Computed values

compound & space group & case & method & remark & transition level above valence band (+1/-1) [eV] & transition level below conduction band (+1/-1) [eV] \\
\hline
orthorhombic CsTbZnSe$_3$ & Cmcm, no. 63 & F$_{Se}$ defect, 8f site at (0, 0.38, 0.56) & HSE06 & 4f levels left out & 2.23 & 0.76 \\